First-principles data

Q: What does hybrid DFT (HSE06) give for La4Au3Zn (Pmm2)?
A: The calculated energy band gap is 0.00 eV.

Q: What does hybrid DFT (HSE06) give for rhombohedral ruthenium gallium chloride RuGaCl6 (R-3, rhombohedral) (under biaxial strain of +3% in the (0001) plane)?
A: The lattice constant a is 6.203 Å, the c-axis lattice parameter is 15.73 Å, the density ρ is 3.644 g/cm3, the average distance from each atom to its closest neighbor is 2.380 Å, the min. Ga–1NN distance is 2.406 Å and the longest Ga–X distance (X = first-shell neighbor) is 2.406 Å.

Task: estimate the hybrid DFT (HSE06) result for trigonal Sc-Ni-Zn compound Sc3NiZn2 (P-3m1, trigonal) (P = 6 GPa).
Answer: density of states N(E) averaged over approximately E_F ± 0.2 eV 0.451 states/eV per atom

Task: estimate the DFT (LDA) result for orthorhombic Sn3Se2Te (Cmc2_1, orthorhombic) (remark: doubtful: the gap is so narrow that the bands may be crossed or inverted).
Answer: calculated energy band gap 0.03 eV

Task: estimate the WC result for PbGeAs2 (Fdd2) (remark: doubtful: it includes the strain energy of another functional's geometry).
Answer: ΔH_f 0.05 eV per atom

Q: What does DFT (r2SCAN) give for Ni2SiO4 spinel (-0.5% uniaxial deformation along [111])?
A: The magnetic moment per atom is 0.57 μB per atom.

Task: estimate the MACE-MPA-0 (machine-learned potential) result for monoclinic zinc lead tin telluride ZnPb2SnTe4 (P2/m, monoclinic).
Answer: average volume per atom 31.7 A^3/atom

Task: estimate the r²SCAN+D3(BJ) result for tetragonal ZrScTi2V2Ru2 (P-4m2, tetragonal).
Answer: density of states N(E) averaged over approximately E_F ± 0.4 eV 0.544 states/eV per atom and maximum site-projected spin moment 2.398 Bohr magnetons

Task: estimate the PET-OMat-S (machine-learned potential) result for tetragonal yttrium iridium indium germanide Y2Ir4InGe3 (P-4m2, tetragonal).
Answer: average volume per atom 18.8 A^3/atom

Task: estimate the DFT (r2SCAN) result for trigonal Hg6S5Se (P31m, trigonal) (using the Cd6S5Se cell parameters).
Answer: average distance from each atom to its closest neighbor 2.555 Å and average nearest-neighbor distance at the 4-coordinate Hg site 2.567 Å

Task: estimate the hybrid DFT (HSE06) result for tetragonal Al2SSe2 (I4_1md, tetragonal).
Answer: ΔH_f -1.04 eV per atom

Task: estimate the MACE-MPA-0 (machine-learned potential) result for hexagonal Hf-Pd-Cu-Zn compound Hf3PdCu2Zn3 (P-62m, hexagonal).
Answer: elastic constant C44 53.23 GPa, ν (Hill average) 0.367, longitudinal wave velocity of the polycrystalline aggregate 3.850 km/s, polycrystalline transverse sound velocity 1.767 km/s and Debye characteristic temperature from elastic data 233.1 K

Q: What does TM give for tetragonal Y-Au-Pt compound Y2AuPt3 (P4mm, tetragonal)?
A: The average volume per atom is 19.2 A^3/atom.

Task: estimate the v2-sregTM result for NbMoW2Ru4Co8 (I4mm) (at 2.5 GPa).
Answer: density of states N(E) averaged over approximately E_F ± 0.4 eV 0.811 states/eV per atom

Q: What does DFT (PBEsol) give for tetragonal Fe-Pt-Co compound Fe3Pt2Co5 (P4/mmm, tetragonal)?
A: The density ρ is 12.07 g/cm3, the average distance from each atom to its closest neighbor is 2.433 Å, the lattice constant a is 2.785 Å, the c-axis lattice parameter is 15.12 Å and the average nearest-neighbor distance at the 12-coordinate Co site is 2.581 Å.

Experimentally, KTa0.5Nb0.5O3 (alloy) has a refractive index of 2.275 (film, at 488 nm).
Task: estimate the DFT (PBEsol) result for monoclinic potassium tantalum niobium oxide K2TaNbO6 (Cm, monoclinic).
Answer: lowest ω_opt(Γ) (< 0 if imaginary) 78.00 1/cm, mean high-frequency relative permittivity 5.513 and directionally averaged long-wavelength refractive index 2.348

Task: estimate the rVV10 result for C6H12N3OP (R3m) (at 8 GPa).
Answer: conduction-band effective mass 0.93 m_e

Q: What does PET-OMAD-S+D3(BJ) (machine-learned potential) give for triclinic C10H10Cl2HgN6O2 (P-1, triclinic) (P = 4.5 GPa)?
A: The lowest ω_opt(Γ) (< 0 if imaginary) is 24.26 1/cm.

Q: What does HSEsol give for cubic beryllium iron germanide Be4FeGe (F-43m, cubic)?
A: The calculated energy band gap is 0.00 eV.

Task: estimate the DFT (r2SCAN) result for monoclinic Ta-W-Ti-Cu compound TaW2Ti4Cu2 (C2/m, monoclinic) (using the TaW2Ti4Mo2 cell parameters).
Answer: average distance from each atom to its closest neighbor 2.670 Å and average nearest-neighbor distance at the 14-coordinate Cu site 2.957 Å

Q: What does mBEEF give for hexagonal Ta4SnC2S (P-6m2, hexagonal)?
A: The average volume per atom is 14.3 A^3/atom.

Q: What does PET-OMat-S (machine-learned potential) give for tetragonal platinum palladium antimonide PtPdSb4 (P4/mmm, tetragonal)?
A: The ΔH_f is -0.28 eV per atom.

Q: What does DFT (LDA) give for tetragonal sodium copper indium selenide NaCuIn2Se4 (I-42m, tetragonal) (using the AgCuIn2Se4 cell parameters) (remark: doubtful: the gap is so narrow that the bands may be crossed or inverted)?
A: The calculated lowest direct bandgap is 0.040 eV.

Q: What does PET-MAD-S 1.6 (machine-learned potential) give for orthorhombic Al3Sb2As (Cmcm, orthorhombic) (+1.2% uniaxial deformation along [001])?
A: The strain energy E_s is 0.633 meV per atom and the uniaxial stress σ (positive in tension) is 0.817 GPa.